- diamond cubic Si (Fd-3m), interstitial Ca, charge +1, spin 1/2, about C3v symmetry, nucleus: Si with 4 Si at 2.34 to 2.49 Å and 1 Ca at 2.81 Å, 2.81 Å from the atom with the most spin, mean of 3 alike: PBEsol on HSE06 geometries (remark: probably depends on the cell's size; the isotropic part lacks core polarization) isotropic ²⁹Si hyperfine coupling a 2.16 MHz, axial ²⁹Si hyperfine coupling b (A∥ = a + 2b) -0.93 MHz